First-principles data

Task: estimate the r2SCAN result for FeCoGaAl [Pmmm].
Answer: Fe 3d projected DOS at the Fermi level (states/eV per Fe atom) 0.98, Co 3d projected DOS at the Fermi level (states/eV per Co atom) 0.32, Ga 4s projected DOS at the Fermi level (states/eV per Ga atom) 0.010, Ga 4p projected DOS at the Fermi level (states/eV per Ga atom) 0.13 and Al 3p projected DOS at the Fermi level (states/eV per Al atom) 0.071